Computed values

band alignment in G0W0 (on r²SCAN's bands) gives the (11-20) face of rhombohedral Cd4BeTe5 in R3m, #160 an ionisation energy of the most stable surface (G₀W₀) of 6.13 eV and an electron affinity from one-shot GW of 4.12 eV.